Calculations on Ni solute at the Σ9 (221)[1-10] STGB in fcc Rh (on Rh sites, solute coverage 1.15 atoms/nm²) with PBEsol (remark: the functionals differ on the solute's moment) yield a moment on the Ni solute atom of 0.00 Bohr magnetons.